{"formula": "NbSi₂ thermal ALD with alternating Nb(CH₃O)₅ and SiH₃Cl pulses, Nb(CH₃O)₅ first, on Si-terminated NbSi₂(101̄2)", "case": "doses: 10 Pa for 2 s then 100 Pa for 10 s, with 5 s purges", "xc": "a mean-field microkinetic model on r2SCAN+rVV10//rev-vdW-DF2 (worse than guessing on published processes)", "remark": "this model missed its lab check; growth from the precursor alone may be false; the model has no sink for the precursor's carbon, so any that stays limits growth; some by-products' volatility is assumed; saturation is unsure, as dense layers rebuild the surface; no growth of NbSi2, with solid SiO2 favoured; that may be false, as this functional puts deposition too far uphill; not yet steady", "net Nb growth per cycle (100 °C) [atoms/nm²]": 0.029, "net Si growth per cycle (100 °C) [atoms/nm²]": 0.058}